Simulation summary

Within r2SCAN, Y2FeIr4Si3 (P-4m2) is found to have a mean Bader basin volume (Y) of 14.3 Å³, a mean Bader basin volume (Fe) of 11.5 Å³, a mean Bader basin volume (Ir) of 23.5 Å³ and a mean Bader basin volume (Si) of 10.6 Å³.
Sc4Cd3Al (P4/mmm) was studied in r2SCAN, where its colour CIELAB (L*) equals 77, its colour CIELAB (a*) equals 1, its colour CIELAB (b*) equals 5 and its colour CIELAB (C*) equals 5.